{"compound": "In2 Sb1 Se1", "space_group": "C2/m, #12", "method": "HSE06", "DOS near EF (about ±0.4 eV) [states/eV per atom]": 0.263}
{"compound": "C3 Nb5 W1", "space_group": "P3m1, #156", "method": "r2SCAN+SOC", "DOS near EF (about ±0.4 eV) [states/eV per atom]": 0.387}
{"compound": "Mg4 Pd1 Zn2", "space_group": "R-3m, #166", "system": "Mg-site Pb (7-fold site), 1-in-16 replacement", "method": "LDA", "DOS near EF (about ±0.4 eV) [states/eV per atom]": 0.335}
{"compound": "Al3 Rh1", "space_group": "P6_3/mmc, #194", "method": "GGA-PBEsol", "DOS near EF (about ±0.4 eV) [states/eV per atom]": 0.223}